First-principles data

At the transition-state theory on PBEsol level, a lone Zr ad-atom on Ru(101̄0) (remark: the same calculation in r2SCAN+rVV10 missed its lab check on barriers; only a scale, as the barrier is under 3 kT) shows a rate per path of hopping in the easiest direction (25 °C) of 1.2e+11 s⁻¹, a rate per path of hopping in the easiest direction (100 °C) of 1.9e+11 s⁻¹, a rate per path of hopping in the easiest direction (250 °C) of 3.2e+11 s⁻¹ and a rate per path of hopping in the easiest direction (400 °C) of 4.3e+11 s⁻¹.